When Hf1 Ru4 Si4 Ta1 (P4/mmm) is calculated with DFT (PBEsol), the density of states within about 0.2 eV of the Fermi energy is 0.568 states/eV per atom.

We ran r2SCAN meta-GGA on N2 Nb1 Zr1 (P4/mmm) (-3% uniaxial deformation along [110]) and found that its density of states within about 0.2 eV of the Fermi energy is 0.418 states/eV per atom, its E_strain is 20.65 meV atom⁻¹ and its σ (uniaxial, tension positive) is -20.11 GPa.